Relaxed structures from a DFT study of Mn substituting for Al at the Σ3 (112)[1-10] symmetric tilt grain boundary in CsCl-type IrAl

They can include metastable forms and reference structures, such as a clean host or a free molecule. Learned potentials proposed many of the starting structures, and made any amorphous part.

A periodic cell (Al79Ir80Mn, net moment 4.8 μB), relaxed in r2SCAN with the first 24 atoms held:
160
Lattice="8.4672 5.1851 0 -8.4672 5.1851 0 0 0 24.7844" pbc="T T T"
Ir -2.117 1.778 0
Ir 2.117 1.778 0
Al -6.35 4.373 0
Al -2.117 4.373 0
Al 2.117 4.373 0
Al 6.35 4.373 0
Ir -2.117 6.963 0
Ir 2.117 6.963 0
Al 0 0.901 1.334
Al -4.234 6.087 1.334
Al 0 6.087 1.334
Al 4.234 6.087 1.334
Ir -4.233 3.48 1.367
Ir 0 3.48 1.367
Ir 4.233 3.48 1.367
Ir 0 8.665 1.367
Al 0 0.901 23.45
Ir -4.233 3.48 23.418
Ir 0 3.48 23.418
Ir 4.233 3.48 23.418
Al -4.234 6.087 23.45
Al 0 6.087 23.45
Al 4.234 6.087 23.45
Ir 0 8.665 23.418
Al -2.117 2.603 2.494
Al 2.117 2.603 2.495
Ir -6.351 5.203 2.523
Ir -2.117 5.203 2.523
Ir 2.116 5.203 2.523
Ir 6.35 5.202 2.523
Al -2.117 7.788 2.495
Al 2.117 7.788 2.494
Al -4.234 4.335 3.745
Al 0 4.334 3.746
Al 4.233 4.334 3.747
Al -0.001 9.519 3.746
Ir 0 1.738 3.776
Ir -4.234 6.923 3.778
Ir 0 6.923 3.776
Ir 4.233 6.923 3.775
Ir -2.117 3.466 4.974
Ir 2.116 3.464 4.977
Al -6.35 6.054 4.968
Al -2.116 6.054 4.968
Al 2.118 6.053 4.966
Al 6.35 6.054 4.966
Ir -2.117 8.649 4.977
Ir 2.117 8.651 4.974
Ir -0.001 0.003 6.194
Al -4.233 2.596 6.196
Al 0 2.596 6.197
Al 4.234 2.598 6.203
Ir -4.233 5.189 6.194
Ir 0.002 5.188 6.194
Ir 4.234 5.192 6.194
Al 0.001 7.781 6.196
Ir -2.116 1.731 7.406
Ir 2.114 1.727 7.414
Al -6.351 4.324 7.425
Al -2.114 4.324 7.425
Al 2.121 4.324 7.428
Al 6.348 4.324 7.429
Ir -2.112 6.912 7.414
Ir 2.119 6.917 7.406
Al 0.001 0.86 8.647
Ir 4.235 3.446 8.605
Ir -4.232 3.457 8.607
Ir 0.003 3.452 8.613
Al -4.232 6.043 8.644
Al 0.003 6.045 8.647
Ir 0 8.637 8.613
Al 4.235 6.031 8.661
Al -2.112 2.594 9.894
Al 2.133 2.608 9.915
Ir -6.354 5.174 9.862
Ir -2.11 5.175 9.863
Ir 2.105 5.19 9.854
Ir 6.366 5.19 9.856
Al -2.131 7.793 9.915
Al 2.114 7.779 9.894
Ir 0.005 1.717 11.027
Ir -4.233 6.871 11.025
Ir -0.002 6.902 11.027
Ir 4.235 6.937 11.014
Al -4.233 4.297 11.054
Al -0.001 4.297 11.06
Al 0.003 9.482 11.06
Mn 4.235 4.298 11.152
Ir -2.123 3.406 12.395
Ir 2.039 3.383 12.428
Al -6.347 5.991 12.392
Al -2.118 5.992 12.392
Al 2.12 5.983 12.379
Al 6.351 5.984 12.379
Ir -2.041 8.569 12.429
Ir 2.115 8.59 12.396
Al -4.232 4.273 13.723
Al -0.009 4.282 13.729
Al 4.236 4.262 13.731
Ir 4.236 6.872 13.744
Al 0.011 9.467 13.729
Ir -0.006 1.697 13.762
Ir -4.231 6.882 13.758
Ir 0.011 6.882 13.762
Al -2.119 2.573 14.884
Al 2.117 2.573 14.89
Ir -6.348 5.158 14.921
Ir -2.115 5.159 14.921
Ir 2.119 5.161 14.92
Ir 6.353 5.161 14.921
Al -2.113 7.758 14.89
Al 2.123 7.757 14.884
Al 0.001 0.845 16.139
Al -4.232 6.031 16.136
Al 0.004 6.03 16.139
Al 4.236 6.029 16.134
Ir -4.232 3.438 16.167
Ir 0 3.44 16.174
Ir 4.235 3.441 16.171
Ir 0.003 8.625 16.174
Ir -2.117 1.717 17.372
Ir 2.119 1.717 17.372
Al -6.349 4.313 17.359
Al -2.116 4.313 17.359
Al 2.118 4.313 17.358
Al 6.352 4.314 17.358
Ir -2.116 6.902 17.372
Ir 2.12 6.902 17.372
Al 0.001 2.586 18.589
Ir -4.233 5.178 18.588
Ir 0.001 5.179 18.59
Ir 4.235 5.179 18.589
Al -4.233 7.772 18.589
Al 0.002 7.771 18.589
Al 4.235 7.771 18.588
Ir 0.001 10.364 18.59
Ir -2.117 3.457 19.808
Ir 2.117 3.456 19.807
Al -6.35 6.045 19.819
Al -2.116 6.045 19.819
Al 2.118 6.045 19.818
Al 6.351 6.045 19.818
Ir -2.116 8.641 19.807
Ir 2.117 8.642 19.807
Ir 0 1.732 21.008
Al -4.233 4.328 21.039
Al 0 4.328 21.039
Al 4.233 4.328 21.039
Ir -4.233 6.917 21.007
Ir 0 6.917 21.008
Ir 4.234 6.917 21.008
Al 0 9.513 21.039
Al -2.116 2.599 22.291
Al 2.117 2.599 22.291
Ir -6.35 5.199 22.261
Ir -2.117 5.199 22.261
Ir 2.117 5.2 22.261
Ir 6.351 5.199 22.261
Al -2.117 7.784 22.291
Al 2.117 7.784 22.291

A periodic cell (Al79Ir80Mn, net moment 5 μB), relaxed in r2SCAN with the first 24 atoms held:
160
Lattice="8.4672 5.1851 0 -8.4672 5.1851 0 0 0 24.7844" pbc="T T T"
Ir -2.117 1.778 0
Ir 2.117 1.778 0
Al -6.35 4.373 0
Al -2.117 4.373 0
Al 2.117 4.373 0
Al 6.35 4.373 0
Ir -2.117 6.963 0
Ir 2.117 6.963 0
Al 0 0.901 1.334
Al -4.234 6.087 1.334
Al 0 6.087 1.334
Al 4.234 6.087 1.334
Ir -4.233 3.48 1.367
Ir 0 3.48 1.367
Ir 4.233 3.48 1.367
Ir 0 8.665 1.367
Al 0 0.901 23.45
Ir -4.233 3.48 23.418
Ir 0 3.48 23.418
Ir 4.233 3.48 23.418
Al -4.234 6.087 23.45
Al 0 6.087 23.45
Al 4.234 6.087 23.45
Ir 0 8.665 23.418
Al -2.117 2.601 2.494
Al 2.117 2.6 2.494
Ir -6.351 5.2 2.522
Ir -2.117 5.201 2.524
Ir 2.116 5.2 2.522
Ir 6.35 5.201 2.521
Al -2.117 7.786 2.496
Al 2.117 7.785 2.494
Al -4.234 4.331 3.747
Al 0 4.331 3.747
Al 4.234 4.33 3.746
Al -0.001 9.515 3.746
Ir -0.001 1.735 3.774
Ir -4.234 6.918 3.775
Ir 0 6.918 3.775
Ir 4.234 6.92 3.774
Ir -2.117 3.459 4.975
Ir 2.117 3.457 4.974
Al -6.352 6.047 4.966
Al -2.117 6.049 4.97
Al 2.118 6.047 4.966
Al 6.35 6.048 4.967
Ir -2.117 8.647 4.973
Ir 2.115 8.642 4.975
Al 0.001 2.589 6.196
Ir -4.237 5.179 6.194
Ir 0.005 5.179 6.195
Ir 4.237 5.184 6.19
Ir 8.465 5.183 6.19
Al -4.233 7.774 6.195
Al 0 7.774 6.196
Al 4.233 7.774 6.196
Ir -2.116 1.724 7.408
Ir 2.115 1.717 7.41
Al -6.348 4.318 7.425
Al -2.116 4.318 7.428
Al 2.117 4.318 7.425
Al 6.351 4.306 7.444
Ir -2.116 6.899 7.394
Ir 2.12 6.902 7.41
Al 0.003 0.851 8.645
Ir -4.236 3.445 8.613
Ir 0.004 3.445 8.613
Ir 4.209 3.452 8.603
Al 4.234 6.036 8.645
Ir 0.027 8.637 8.604
Al -4.22 6.044 8.655
Al -0.011 6.044 8.656
Al -2.116 2.585 9.899
Al 2.114 2.58 9.896
Ir -2.116 5.138 9.879
Ir -6.354 5.164 9.868
Ir 2.124 5.164 9.868
Ir 6.353 5.207 9.866
Mn -2.115 7.774 9.921
Al 2.121 7.765 9.896
Ir 0.004 1.706 11.031
Al 4.249 4.266 11.049
Ir -4.272 6.866 11.046
Ir 0.041 6.866 11.047
Ir 4.231 6.891 11.031
Al -4.239 4.277 11.059
Al 0.006 4.277 11.059
Al -0.014 9.451 11.05
Ir -2.121 3.404 12.401
Ir 2.111 3.405 12.4
Al -6.353 5.992 12.393
Al -2.116 6.009 12.379
Al 2.122 5.992 12.393
Al 6.351 5.999 12.395
Ir -2.12 8.607 12.439
Ir 2.114 8.591 12.4
Al -4.231 4.29 13.726
Al 0 4.29 13.726
Al 4.233 4.289 13.726
Al 0.002 9.475 13.726
Ir 0.003 1.709 13.762
Ir -4.23 6.896 13.771
Ir 0 6.896 13.771
Ir 4.234 6.894 13.763
Al -2.115 2.587 14.889
Al 2.119 2.586 14.889
Ir -6.349 5.17 14.918
Ir -2.115 5.171 14.918
Ir 2.119 5.171 14.918
Ir 6.352 5.174 14.924
Al -2.115 7.771 14.897
Al 2.118 7.771 14.889
Al 0.002 0.855 16.14
Al -4.232 6.04 16.141
Al 0.002 6.04 16.142
Al 4.235 6.04 16.14
Ir -4.233 3.451 16.172
Ir 0.002 3.451 16.172
Ir 4.234 3.452 16.175
Ir 0.002 8.637 16.176
Ir -2.115 1.726 17.372
Ir 2.118 1.725 17.372
Al -6.349 4.322 17.36
Al -2.116 4.322 17.359
Al 2.118 4.322 17.36
Al 6.351 4.322 17.361
Ir -2.116 6.91 17.374
Ir 2.119 6.91 17.372
Ir 0.001 0.002 18.591
Al -4.233 2.594 18.59
Al 0.001 2.594 18.59
Al 4.234 2.594 18.59
Ir -4.233 5.186 18.59
Ir 0.001 5.186 18.59
Ir 4.234 5.187 18.591
Al 0.001 7.779 18.59
Ir -2.117 3.462 19.808
Ir 2.117 3.462 19.808
Al -6.35 6.051 19.819
Al -2.116 6.051 19.82
Al 2.117 6.051 19.82
Al 6.351 6.051 19.819
Ir -2.117 8.647 19.809
Ir 2.117 8.647 19.808
Ir 0 1.736 21.008
Al -4.234 4.332 21.04
Al 0 4.332 21.04
Al 4.233 4.332 21.04
Ir -4.234 6.921 21.008
Ir 0 6.921 21.008
Ir 4.234 6.921 21.008
Al 0 9.517 21.04
Al -2.116 2.602 22.291
Al 2.117 2.601 22.291
Ir -6.35 5.201 22.261
Ir -2.117 5.202 22.261
Ir 2.117 5.202 22.262
Ir 6.351 5.202 22.262
Al -2.117 7.787 22.292
Al 2.117 7.787 22.291

A periodic cell (Al79Ir80Mn, net moment 5.1 μB), relaxed in r2SCAN with the first 24 atoms held:
160
Lattice="8.4672 5.1851 0 -8.4672 5.1851 0 0 0 24.7844" pbc="T T T"
Ir -2.117 1.778 0
Ir 2.117 1.778 0
Al -6.35 4.373 0
Al -2.117 4.373 0
Al 2.117 4.373 0
Al 6.35 4.373 0
Ir -2.117 6.963 0
Ir 2.117 6.963 0
Al 0 0.901 1.334
Al -4.234 6.087 1.334
Al 0 6.087 1.334
Al 4.234 6.087 1.334
Ir -4.233 3.48 1.367
Ir 0 3.48 1.367
Ir 4.233 3.48 1.367
Ir 0 8.665 1.367
Al 0 0.901 23.45
Ir -4.233 3.48 23.418
Ir 0 3.48 23.418
Ir 4.233 3.48 23.418
Al -4.234 6.087 23.45
Al 0 6.087 23.45
Al 4.234 6.087 23.45
Ir 0 8.665 23.418
Al -2.117 2.601 2.493
Al 2.117 2.601 2.493
Ir -6.351 5.201 2.523
Ir -2.118 5.201 2.523
Ir 2.116 5.201 2.522
Ir 6.35 5.202 2.522
Al -2.117 7.787 2.493
Al 2.117 7.786 2.493
Al -4.234 4.332 3.745
Al 0 4.332 3.745
Al 4.233 4.332 3.745
Al 0 9.517 3.745
Ir 0 1.736 3.775
Ir -4.234 6.92 3.776
Ir 0 6.92 3.775
Ir 4.233 6.921 3.775
Ir -2.117 3.461 4.974
Ir 2.117 3.46 4.976
Al -6.35 6.05 4.965
Al 2.117 6.05 4.965
Al 6.351 6.05 4.964
Al -2.116 6.051 4.966
Ir -2.117 8.648 4.973
Ir 2.116 8.645 4.976
Ir 0.001 0 6.192
Al -4.233 2.592 6.195
Al 0.001 2.592 6.195
Al 4.235 2.592 6.195
Ir -4.235 5.184 6.193
Ir 0.002 5.184 6.193
Ir 4.234 5.185 6.192
Al 0 7.778 6.195
Ir -2.115 1.723 7.41
Ir 2.119 1.722 7.411
Al -6.351 4.318 7.426
Al -2.116 4.317 7.416
Al 2.12 4.318 7.426
Al 6.351 4.318 7.425
Ir -2.115 6.913 7.405
Ir 2.118 6.907 7.411
Al 0.003 0.85 8.646
Ir -4.236 3.445 8.612
Ir 0.005 3.445 8.612
Ir 4.237 3.448 8.61
Al -4.235 6.039 8.645
Al 0.005 6.039 8.645
Al 4.234 6.036 8.646
Ir 0 8.633 8.61
Ir -2.115 5.163 9.817
Al -2.115 2.579 9.894
Al 2.116 2.584 9.898
Ir -6.349 5.165 9.866
Ir 2.12 5.165 9.866
Ir 6.352 5.167 9.859
Al -2.115 7.755 9.918
Al 2.121 7.77 9.898
Ir 0.005 1.702 11.025
Ir -4.256 6.898 11.023
Ir 0.025 6.898 11.023
Ir 4.231 6.887 11.025
Al -4.214 4.293 11.063
Al -0.02 4.293 11.062
Al 4.231 4.284 11.058
Al 0.002 9.469 11.058
Ir -2.123 3.321 12.393
Ir 2.093 3.408 12.393
Mn -2.114 5.947 12.393
Al -6.352 5.993 12.393
Al 2.12 5.993 12.394
Al 6.352 5.971 12.394
Ir -2.123 8.614 12.392
Ir 2.129 8.594 12.393
Al -4.213 4.293 13.724
Al -0.019 4.293 13.725
Al 4.232 4.284 13.729
Al 0.002 9.469 13.729
Ir 0.005 1.703 13.761
Ir -4.255 6.898 13.763
Ir 0.026 6.898 13.763
Ir 4.232 6.888 13.761
Al -2.115 2.58 14.892
Al 2.116 2.585 14.888
Ir -6.349 5.166 14.92
Ir 2.12 5.166 14.92
Ir 6.352 5.168 14.927
Al -2.115 7.756 14.867
Al 2.121 7.77 14.888
Ir -2.116 5.163 14.969
Al 0.003 0.851 16.14
Al -4.234 6.04 16.142
Al 0.004 6.04 16.141
Al 4.234 6.036 16.14
Ir -4.236 3.445 16.174
Ir 0.005 3.446 16.174
Ir 4.237 3.449 16.176
Ir -0.001 8.633 16.176
Ir -2.115 1.723 17.376
Ir 2.119 1.722 17.375
Al -6.351 4.318 17.359
Al -2.116 4.318 17.37
Al 2.12 4.318 17.359
Al 6.352 4.318 17.361
Ir -2.115 6.914 17.381
Ir 2.118 6.907 17.375
Ir 0.001 0 18.593
Al -4.233 2.592 18.59
Al 0.001 2.592 18.59
Al 4.235 2.593 18.591
Ir -4.234 5.184 18.593
Ir 0.002 5.184 18.593
Ir 4.234 5.185 18.593
Al 0 7.778 18.591
Ir -2.116 3.461 19.811
Ir 2.118 3.461 19.81
Al -6.35 6.05 19.82
Al 2.118 6.05 19.82
Al 6.351 6.05 19.821
Al -2.116 6.051 19.819
Ir -2.117 8.648 19.812
Ir 2.117 8.646 19.809
Ir 0 1.735 21.009
Al -4.234 4.331 21.04
Al 0 4.331 21.04
Al 4.233 4.331 21.04
Ir -4.233 6.92 21.009
Ir 0 6.92 21.009
Ir 4.234 6.921 21.009
Al 0 9.516 21.04
Al -2.116 2.601 22.292
Al 2.117 2.601 22.291
Ir -6.35 5.201 22.262
Ir -2.117 5.201 22.262
Ir 2.117 5.201 22.262
Ir 6.351 5.202 22.263
Al -2.117 7.786 22.291
Al 2.117 7.786 22.291

A slab (Al79Ir80Mn, net moment 3.9 μB), relaxed in r2SCAN with the first 24 atoms held:
160
Lattice="8.4672 5.1851 0 -8.4672 5.1851 0 0 0 36.31" pbc="T T F"
Al -0.002 0.932 17.431
Ir -4.236 3.514 17.407
Ir -0.002 3.514 17.407
Ir 4.231 3.514 17.407
Al -4.236 6.117 17.431
Al -0.002 6.117 17.431
Al 4.231 6.117 17.431
Ir -0.002 8.699 17.407
Ir -2.119 1.817 18.763
Ir 2.114 1.817 18.763
Al -6.353 4.407 18.77
Al -2.119 4.407 18.77
Al 2.114 4.407 18.77
Al 6.348 4.407 18.77
Ir -2.119 7.002 18.763
Ir 2.114 7.002 18.763
Al -0.002 0.924 20.101
Ir -4.236 3.503 20.126
Ir -0.002 3.503 20.126
Ir 4.231 3.503 20.126
Al -4.236 6.109 20.101
Al -0.002 6.109 20.101
Al 4.231 6.109 20.101
Ir -0.002 8.688 20.126
Al -6.341 5.963 6.51
Al -2.13 5.964 6.512
Al 2.112 5.972 6.496
Al 6.353 5.972 6.497
Ir -2.074 3.365 6.641
Ir 2.07 8.55 6.643
Ir 2.1 3.379 6.656
Ir -2.106 8.565 6.656
Mn -4.235 4.322 7.428
Al 0.003 4.313 7.538
Al 4.23 4.31 7.492
Al -0.01 9.498 7.538
Ir 0 1.665 7.678
Ir -4.236 6.871 7.697
Ir -0.003 6.851 7.677
Ir 4.232 6.858 7.664
Al -2.131 2.589 8.918
Al 2.112 2.579 8.928
Al -2.119 7.764 8.928
Al 2.126 7.774 8.919
Ir -6.362 5.177 8.972
Ir -2.114 5.177 8.973
Ir 2.116 5.181 8.966
Ir 6.344 5.18 8.965
Al -0.005 0.881 10.074
Al -4.237 6.058 10.069
Al -0.002 6.067 10.073
Al 4.23 6.074 10.068
Ir -4.238 3.477 10.164
Ir -0.001 3.477 10.16
Ir 4.23 3.485 10.15
Ir -0.007 8.662 10.16
Ir -2.117 1.74 11.373
Ir 2.112 1.744 11.378
Al -6.353 4.336 11.35
Al -2.121 4.335 11.351
Al 2.115 4.336 11.35
Al 6.346 4.336 11.35
Ir -2.12 6.929 11.377
Ir 2.109 6.926 11.373
Al -4.237 2.624 12.549
Ir -0.003 0.033 12.589
Al -0.003 2.622 12.557
Al 4.23 2.624 12.55
Ir -4.238 5.221 12.589
Ir -0.005 5.218 12.589
Ir 4.229 5.218 12.585
Al -0.004 7.807 12.557
Ir -2.121 3.489 13.799
Ir 2.114 3.49 13.8
Al -6.353 6.079 13.804
Al -2.121 6.079 13.803
Al 2.114 6.079 13.802
Al 6.347 6.079 13.802
Ir -2.121 8.676 13.8
Ir 2.113 8.675 13.799
Ir -0.003 1.772 15
Al -4.237 4.365 15.018
Al -0.003 4.364 15.018
Al 4.23 4.365 15.017
Ir -4.237 6.958 14.999
Ir -0.004 6.957 15
Ir 4.23 6.957 14.998
Al -0.003 9.55 15.018
Ir -6.353 5.232 16.249
Ir -2.12 5.232 16.249
Ir 2.114 5.232 16.248
Ir 6.348 5.232 16.249
Al -2.12 2.634 16.272
Al 2.115 2.634 16.272
Al -2.12 7.819 16.272
Al 2.114 7.819 16.271
Al -2.119 2.627 21.269
Al 2.114 2.627 21.269
Ir -6.353 5.228 21.278
Ir -2.119 5.228 21.278
Ir 2.114 5.228 21.278
Ir 6.348 5.228 21.278
Al -2.119 7.812 21.269
Al 2.114 7.812 21.269
Ir -0.003 1.754 22.534
Al -4.237 4.35 22.512
Al -0.003 4.35 22.512
Al 4.23 4.35 22.512
Ir -4.237 6.939 22.534
Ir -0.003 6.939 22.534
Ir 4.23 6.939 22.534
Al -0.004 9.535 22.512
Ir -2.121 3.487 23.723
Ir 2.112 3.487 23.723
Al -6.354 6.07 23.748
Al -2.12 6.07 23.748
Al 2.114 6.07 23.748
Al 6.347 6.07 23.748
Ir -2.121 8.672 23.723
Ir 2.112 8.672 23.723
Ir -4.238 5.186 24.944
Ir -0.004 5.186 24.944
Ir 4.229 5.186 24.944
Ir 8.463 5.186 24.944
Al -4.237 2.6 24.966
Al -0.003 2.6 24.966
Al 4.23 2.6 24.966
Al -0.003 7.785 24.966
Ir -2.121 1.741 26.157
Ir 2.113 1.741 26.157
Al -6.354 4.329 26.24
Al -2.12 4.329 26.24
Al 2.113 4.329 26.24
Al 6.347 4.329 26.24
Ir -2.121 6.926 26.157
Ir 2.113 6.926 26.157
Al -0.003 0.839 27.388
Ir -4.237 3.436 27.351
Ir -0.004 3.436 27.351
Ir 4.23 3.436 27.351
Al -4.236 6.024 27.388
Al -0.003 6.024 27.388
Al 4.231 6.024 27.388
Ir -0.004 8.621 27.351
Ir -6.35 5.107 28.639
Ir -2.116 5.107 28.639
Ir 2.117 5.107 28.639
Ir 6.351 5.107 28.639
Al -2.119 2.563 28.804
Al 2.115 2.563 28.804
Al -2.119 7.748 28.804
Al 2.115 7.748 28.804
Ir -0.001 1.633 29.66
Ir -4.234 6.819 29.66
Ir -0.001 6.819 29.66
Ir 4.233 6.819 29.66
Al -4.233 4.229 29.813
Al 0.001 4.229 29.812
Al 4.234 4.229 29.812
Al 0.001 9.414 29.813

A slab (Al79Ir80Mn, net moment 4.6 μB), relaxed in r2SCAN with the first 24 atoms held:
160
Lattice="8.4672 5.1851 0 -8.4672 5.1851 0 0 0 36.31" pbc="T T F"
Al -0.002 0.932 17.431
Ir -4.236 3.514 17.407
Ir -0.002 3.514 17.407
Ir 4.231 3.514 17.407
Al -4.236 6.117 17.431
Al -0.002 6.117 17.431
Al 4.231 6.117 17.431
Ir -0.002 8.699 17.407
Ir -2.119 1.817 18.763
Ir 2.114 1.817 18.763
Al -6.353 4.407 18.77
Al -2.119 4.407 18.77
Al 2.114 4.407 18.77
Al 6.348 4.407 18.77
Ir -2.119 7.002 18.763
Ir 2.114 7.002 18.763
Al -0.002 0.924 20.101
Ir -4.236 3.503 20.126
Ir -0.002 3.503 20.126
Ir 4.231 3.503 20.126
Al -4.236 6.109 20.101
Al -0.002 6.109 20.101
Al 4.231 6.109 20.101
Ir -0.002 8.688 20.126
Al -6.358 5.958 6.494
Al -2.118 5.979 6.512
Al 2.124 5.957 6.494
Al 6.348 5.98 6.481
Ir -2.12 3.37 6.639
Ir -2.119 8.586 6.605
Ir 2.116 3.37 6.65
Ir 2.112 8.555 6.651
Al -4.238 4.296 7.507
Al -0.003 4.297 7.505
Al 4.236 4.295 7.519
Al -0.011 9.479 7.521
Ir 0.003 1.662 7.668
Ir -4.251 6.835 7.653
Ir 0.015 6.836 7.653
Ir 4.226 6.847 7.668
Al -2.121 2.576 8.916
Al 2.111 2.58 8.924
Ir 6.345 5.189 8.949
Mn -2.12 7.761 8.898
Al 2.114 7.765 8.925
Ir -2.121 5.149 8.958
Ir -6.349 5.179 8.962
Ir 2.106 5.178 8.962
Al -0.003 0.883 10.069
Al -4.225 6.076 10.062
Al -0.018 6.076 10.062
Al 4.227 6.068 10.069
Ir -4.239 3.476 10.155
Ir -0.004 3.476 10.155
Ir 4.21 3.49 10.16
Ir 0.015 8.675 10.162
Al -6.352 4.337 11.349
Al -2.121 4.333 11.35
Al 2.11 4.337 11.349
Al 6.346 4.324 11.332
Ir -2.122 1.739 11.371
Ir 2.111 1.739 11.373
Ir -2.121 6.917 11.389
Ir 2.112 6.924 11.373
Ir -0.006 0.033 12.589
Al -4.238 2.62 12.552
Al -0.003 2.62 12.552
Al 4.231 2.621 12.553
Ir -4.242 5.214 12.589
Ir -0.001 5.214 12.588
Ir 4.23 5.218 12.589
Al -0.005 7.806 12.553
Ir -2.121 3.487 13.799
Ir 2.114 3.487 13.799
Al -6.355 6.077 13.802
Al -2.121 6.078 13.801
Al 2.114 6.077 13.802
Al 6.346 6.077 13.8
Ir -2.121 8.676 13.801
Ir 2.111 8.672 13.799
Ir -0.004 1.771 15
Al -4.238 4.364 15.016
Al -0.003 4.363 15.016
Al 4.23 4.364 15.017
Ir -4.238 6.956 15
Ir -0.003 6.956 15
Ir 4.23 6.956 15
Al -0.004 9.549 15.017
Ir -6.353 5.231 16.249
Ir -2.12 5.231 16.248
Ir 2.114 5.231 16.249
Al -2.12 2.633 16.271
Al 2.114 2.633 16.271
Ir 6.347 5.232 16.25
Al -2.119 7.819 16.27
Al 2.114 7.818 16.271
Al -2.119 2.627 21.269
Al 2.114 2.627 21.269
Ir -6.353 5.228 21.278
Ir -2.12 5.228 21.278
Ir 2.114 5.228 21.278
Ir 6.348 5.228 21.278
Al -2.119 7.812 21.269
Al 2.114 7.812 21.269
Ir -0.004 1.754 22.534
Al -4.237 4.35 22.512
Al -0.004 4.35 22.512
Al 4.23 4.35 22.512
Ir -4.237 6.939 22.534
Ir -0.004 6.939 22.534
Ir 4.23 6.939 22.534
Al -0.004 9.535 22.512
Ir -2.121 3.487 23.723
Ir 2.112 3.487 23.723
Al -6.354 6.07 23.748
Al -2.12 6.07 23.748
Al 2.113 6.07 23.748
Al 6.347 6.07 23.748
Ir -2.121 8.672 23.723
Ir 2.112 8.672 23.723
Ir -4.238 5.187 24.944
Ir -0.004 5.187 24.944
Ir 4.229 5.187 24.944
Ir 8.463 5.187 24.944
Al -4.237 2.6 24.966
Al -0.004 2.6 24.966
Al 4.23 2.6 24.966
Al -0.004 7.785 24.966
Ir -2.121 1.741 26.157
Ir 2.112 1.741 26.157
Al -6.354 4.329 26.24
Al -2.12 4.329 26.24
Al 2.113 4.329 26.24
Al 6.347 4.329 26.24
Ir -2.121 6.926 26.157
Ir 2.112 6.926 26.157
Al -0.003 0.839 27.388
Ir -4.238 3.436 27.351
Ir -0.004 3.436 27.351
Ir 4.23 3.436 27.351
Al -4.236 6.024 27.388
Al -0.003 6.024 27.388
Al 4.231 6.024 27.388
Ir -0.004 8.621 27.351
Ir -6.35 5.107 28.639
Ir -2.117 5.107 28.639
Ir 2.117 5.107 28.639
Ir 6.35 5.107 28.639
Al -2.119 2.564 28.804
Al 2.114 2.563 28.804
Al -2.119 7.749 28.804
Al 2.114 7.749 28.804
Ir -0.001 1.634 29.659
Ir -4.234 6.819 29.659
Ir -0.001 6.819 29.659
Ir 4.233 6.819 29.659
Al -4.233 4.229 29.812
Al 0 4.229 29.812
Al 4.234 4.229 29.812
Al 0.001 9.415 29.812
